Computed values

r²SCAN gives U2SbN2 (P-3m1, No. 164) a heat of formation of -1.4 eV/atom.

r2SCAN+SOC gives MgHf2Zr (P4mm) (remark: doubtful: it includes the strain energy of another functional's geometry) a heat of formation of 0.0 eV/atom.